DFT results

formula & symmetry & theory & E$_{f}$ [eV per atom] & lab value \\
\hline
copper indium diselenide (CuInSe$_{2}$) & P4$_{1}$2$_{1}$2 & r²SCAN & -0.50 & CuInSe2 (I-42d): formation enthalpy -200 kJ/mol \\
MgCr3O6 & R3 & r²SCAN+rVV10 & -2.51 & - \\